compound  space group  theory  remark  mixing energy relative to TiFeP and TiFeAs in the P-62m structure [meV/atom]
AsFe3P2Ti3  #189  rSCAN  doubtful: it includes the strain energy of another functional's geometry  10.12